Calculated properties

Calculations on Cd2 Rh1 Zn3 in P4/mmm with HISS yield a DOS within ~0.4 eV of EF of 0.247 states/eV per atom.
With DFT-r2SCAN, we obtain for Au3 Cu2 V1 in P4/mmm (remark: not the ground state; doubtful) a formation energy per atom of 0.0 eV/atom.
With DFT (LDA), we obtain for RhPtGe in F-43m a formation energy per atom of -0.3 eV/atom.
Calculations on In3Ga2AlN6 in Pmm2 with PET-OMat-S (machine-learned potential) yield a B0 of 143 GPa.
Calculations on Ag1 Ru1 Zn2 in P4/mmm with MACE-MPA-0 (machine-learned potential) yield a B0 of 139 GPa.
Calculations on NaLuSb2O6 in R3 (on the lattice of NaLuBi2O6) with DFT-PBEsol yield an εs of 21.
With DFT-r2SCAN, we obtain for Au2 Bi1 In1 in P1 a mass density of 12.97 g/cm^3 and an average nearest-neighbor distance of 2.867 angstrom.
With DFT-PBEsol, we obtain for As1 Au1 Ca1 in P6̄2m a DOS within ~0.2 eV of EF of 0.090 states/eV per atom and a ΔE relative to P63mc of 36.85 meV/atom.
Calculations on Al1 La2 Y1 in I4̄m2 with r²SCAN+SOC yield a V/N of 30 Å3/atom.
With DFT-r2SCAN, we obtain for Ag1 Mg1 Pd1 Y1 in R3m (fixed MgLaPdAg cell) an average nearest-neighbor distance of 2.838 angstrom and a mean bond length between the Y site and its 14 nearest neighbours of 3.382 angstrom.
With revTPSS, we obtain for V2TaSn in Cmcm (-0.75% biaxial strain in the (001) plane) a DOS within ~0.2 eV of EF of 0.850 states/eV per atom.
Calculations on HgInPS in R3m with DFT-r2SCAN yield a reciprocal of the direction-averaged inverse hole effective mass of 0.157 m_0.